Crystal; Symmetry; Case; Method; d_min(Mo–Mo) [Å]; Minimum interatomic distance r_min for Mo-Ti pairs [Å]; Minimum interatomic distance r_min for Mo-N pairs [Å]; d_min(Ti–Ti) [Å]; Minimum interatomic distance r_min for Ti-N pairs [Å]; d_min(N–N) [Å]
TiN; Fm-3m; random distribution of Mo on the Ti sublattice, 2.9 defects per 100 lattice sites, i.e. 6% of the Ti sublattice; DFT (PBEsol); 2.76; 2.85; 2.11; 2.90; 2.04; 2.86